Simulation summary

GGA-PBEsol run on Au1 Ga1 Sc1 [#189] finished: heat of formation = -0.81 eV atom⁻¹
MS2 run on Br6 K2 Ta1 [#225], -0.75% equibiaxial strain in (001) finished: computed bandgap = 0.00 eV
r2SCAN meta-GGA run on carbon dioxide [#64], pressurized to 0.5 GPa finished: hole conductivity effective mass (directional harmonic mean) = 2.570 m0
HSE06 hybrid DFT run on Nb1 O6 Rb2 Ta1 [#44], fixed K₂TaNbO₆ cell finished: computed Eg (direct) = 3.486 eV
mBEEF run on Bi4 Mg1 Pd3 Sr2 [#115] finished: cell volume per atom = 25.9 Å3/atom
MS-B86bl run on Mn7 Os1 [#139] (remark: doubtful: it includes the strain energy of another functional's geometry) finished: heat of formation = 0.03 eV atom⁻¹
PBEsol0 run on K3MgZn2Sb3O12 [C2] finished: computed Eg (direct) = 4.626 eV
WC run on Ga1 Ni2 S3 [#8], Imm2 ordering (remark: doubtful: it includes the strain energy of another functional's geometry) finished: total energy with respect to the Cc-ordered phase = 5.535 meV per atom
optB88-vdW run on C₁₀H₆Cl₂N₂S₂ [#2], pressurized to 1 GPa finished: effective mass of electrons = 0.96 m0
HSE06 hybrid DFT run on Ca1 Co1 O8 S2 [#12], parallel spin configuration finished: maximum spin magnetic moment on a single atom = 2.752 μ_B
rSCAN run on C4 Cu2 K1 Rb1 [#115], pressurized to 6 GPa finished: computed Eg (direct) = 1.607 eV
r2SCAN meta-GGA run on Nb1 Ta1 Ti1 [#156] finished: K0 = 162 GPa
DFT-LDA run on F6 Hf1 Zn1 [#163] finished: cell volume per atom = 11.9 Å3/atom
RS-DDH run on MnC₁₈N₅H₁₆O₄ [#2] finished: computed bandgap = 3.80 eV
rSCAN run on wurtzite-derived beryllium silicon nitride, +1.5% biaxial (001) strain at constant perpendicular cell length finished: effective mass of electrons = 0.48 m0
r2SCAN meta-GGA run on Au2 Cd1 Se4 Si1 [#31] finished: cell volume per atom = 25.8 Å3/atom